1. 3C-carborundum in F-43m, cubic, Mn<sub>Si</sub> center, 3C polytype, charge 0, spin 3/2, about Cs symmetry, nucleus: Si with 4 C at 1.85 to 1.89 Å, 3.13 Å from the atom with the most spin: HSE06 (remark: the isotropic part lacks core polarization) Si-29 contact hyperfine constant -13.0 MHz, anisotropic ²⁹Si hyperfine constant b (A∥ = a + 2b) -0.98 MHz